Au2Nb3 (space group I4/mmm, No. 139), -1.5% strain applied along the [100] axis / HSE06 / electronic density of states near the Fermi level (within about 0.2 eV) 0.516 states/eV per atom / energy difference ΔE with respect to the unstrained lattice 2.213 meV atom⁻¹ / uniaxial tensile stress (negative in compression) -2.588 GPa
Cu2Al7 (space group P-31m) / optB88-vdW (remark: doubtful) / electronic density of states near the Fermi level (within about 0.2 eV) 0.318 states/eV per atom
V2NAs (space group P63/mmc, No. 194) / PBEsol / electronic density of states near the Fermi level (within about 0.2 eV) 0.721 states/eV per atom / G_VRH 103.9 GPa / E_Hill 270.1 GPa / single-crystal elastic constant C11 336.1 GPa / single-crystal elastic constant C12 150.2 GPa / single-crystal elastic constant C13 170.0 GPa
GaTa2C MAX phase, +1.2% strain applied along the [1-100] axis / r2SCAN / electronic density of states near the Fermi level (within about 0.2 eV) 0.369 states/eV per atom / energy difference ΔE with respect to the unstrained lattice 1.653 meV atom⁻¹ / uniaxial tensile stress (negative in compression) 3.054 GPa
AgMgBa (space group P4/nmm, No. 129) / PBEsol / electronic density of states near the Fermi level (within about 0.2 eV) 0.816 states/eV per atom / G_VRH 7.06 GPa / E_Hill 19.34 GPa / single-crystal elastic constant C11 35.06 GPa / single-crystal elastic constant C12 19.95 GPa / single-crystal elastic constant C13 22.78 GPa
cobalt distannide (space group I4/mcm, No. 140), -1.2% strain applied along the [100] axis / r2SCAN+SOC / electronic density of states near the Fermi level (within about 0.2 eV) 0.452 states/eV per atom / energy difference ΔE with respect to the unstrained lattice 1.711 meV atom⁻¹ / uniaxial tensile stress (negative in compression) -2.454 GPa
marcasite-type ruthenium dinitride / HSEsol / electronic density of states near the Fermi level (within about 0.2 eV) 0.214 states/eV per atom
MoTi5 (space group P-1, No. 2) / WC / electronic density of states near the Fermi level (within about 0.2 eV) 1.269 states/eV per atom
Rh5Mg (space group P-62m, No. 189) / HSE06 / electronic density of states near the Fermi level (within about 0.2 eV) 0.593 states/eV per atom / G_VRH 105.3 GPa / E_Hill 272.5 GPa / single-crystal elastic constant C11 381.6 GPa / single-crystal elastic constant C12 146.1 GPa / single-crystal elastic constant C13 128.9 GPa
VIr (space group I41/amd) / LDA / electronic density of states near the Fermi level (within about 0.2 eV) 1.005 states/eV per atom / average band velocity magnitude at EF 3.339 10⁵ m/s
MoTi2In (space group P4/mmm, No. 123) / HSE06 / electronic density of states near the Fermi level (within about 0.2 eV) 0.445 states/eV per atom / average band velocity magnitude at EF 4.312 10⁵ m/s
Pb5Si3 (space group P-43m) / LDA / electronic density of states near the Fermi level (within about 0.2 eV) 0.171 states/eV per atom